When outward H migration at ferromagnetic Ni(111) (the most weakly bound atom of an adsorbed layer of 10.5 H atoms/nm² (5 per cell), with the others left on the surface, from its most stable site up to 2.15 Å deep to that on the surface) is calculated with RPBE on rescaled rev-vdW-DF2 geometries (remark: not checked against measurements), the overall barrier (without zero-point energy) is 0.21 eV.

We ran rev-vdW-DF2 on the reaction CH3O* → HCHO* + H* on Al/Ru-terminated RuAl(110) and found that its C-H distance in the transition state (breaking bond) is 1.49 Å, its magnitude of the transition state's imaginary frequency (rigid slab) is 795 cm-1, its net Bader charge on the adsorbate in the transition state is -0.80 e and its zero-point correction to the forward barrier is -0.15 eV.

When a short-circuited TiN(111)/HfO2(001)/TiN(111) capacitor with a polar Pca2_1 film and Ti-terminated electrodes (8 cation planes thick, rock-salt TiN strained to fit the film, abrupt single-domain model, polarization counted from cubic fluorite, with 1 O removed for each outermost cation at its top interface, polarized toward the top interface) is calculated with HSE06 band edges on the r2SCAN+rVV10 line-up (remark: this method missed its lab check; electrons in the film probably pin an interface's barrier), the electron barrier (interface that the polarization points away from) is 1.47 eV, the electron barrier (interface that the polarization points toward) is 0.73 eV, the hole barrier (interface that the polarization points away from) is 4.63 eV and the hole barrier (interface that the polarization points toward) is 5.36 eV.

When the short-circuited Ru(0001)/Pca2_1-Hf0.5Zr0.5O2(001)/Ru(0001) heterostructure (8 cation planes thick, ordered alloy, hcp Ru strained to fit the film, abrupt single-domain model, polarization counted from cubic fluorite, polarized from bottom to top, with one O moved from the film's outermost layer into the electrode at the bottom interface, one per 79 Å², neutral cell) is calculated with r2SCAN+rVV10 (remark: this method missed its lab check; the electrode is strained by up to 5.9%), the energy to move that O into the electrode is 3.85 eV.

When the dissociation of adsorbed IrCl(CO)3 into adsorbed IrCl(CO)2 and CO on the Al/Ir-terminated IrAl(110) surface bearing 3.9 C2H5 per nm² (1.02 nm² cell) is calculated with r2SCAN+rVV10//rev-vdW-DF2 (remark: the same calculation in rev-vdW-DF2 missed its lab check on clean surfaces' barriers), the activation barrier from the adsorbed reactant is 0.41 eV and the energy of the transition state less that on the clean surface, both relative to the gas is 0.28 eV.

When an Ag substitutional on Zn complexed with a Ga substitutional on Zn in wurtzite OZn (charge +1, spin 1/2, about C1 symmetry, nucleus: O with 3 Zn at 1.94 to 1.99 Å and 1 Ag at 2.08 Å, 2.08 Å from the atom with the most spin) is calculated with PBEsol on HSE06 geometries, the isotropic ¹⁷O hyperfine coupling a is -9.11 MHz, the axial ¹⁷O hyperfine coupling b (A∥ = a + 2b) is -20.1 MHz, the quadrupole coupling eQVzz/h of ¹⁷O is -1.61 MHz and the net spin on the atom (in its Voronoi cell) is 0.126 electrons.

When an O vacancy near the interface of amorphous La2O3 on amorphous HfO2 (0.4 Å into the amorphous HfO2 from interface 2, at a site bonded to 3 Hf + 1 La) is calculated with HSE (remark: one site in one model), the net spin moment (charge state -1) is 1 μB, the shortest distance across the vacancy, Hf-Hf (charge state -1) is 3.14 Å and the largest Hirshfeld spin of one atom, on Hf (charge state -1) is 0.30 μB.

We ran rev-vdW-DF2 on SiH4 adsorbed on the W-precovered (18.5 nm⁻²), Si-terminated (112) surface of tetragonal WSi2 (1.24 nm² cell) (remark: this method missed its lab check on clean surfaces; an adsorbed state may be short-lived; it may split as it lands; the layer is metastable; it binds differently on the clean surface) and found that its change in adsorption energy from the clean surface (positive if weaker) is -2.51 eV.